Simulation summary

1. interstitial F at the metastable form of the coincidence interface of Si-terminated NiSi2(111) with N-terminated TiN(111), most stable interstitial site, solute density one per 0.88 nm², cells matched 7:12 at the surfaces, in-plane twist 10.9°, TiN strains -2.8% and -2.8%: r2SCAN (remark: not checked against measurements; an idealized interface, with no sites tried inside the TiN; the clean interface may be only metastable) segregation energy from an interstitial site in bulk NiSi2 (negative if bound) -2.06 eV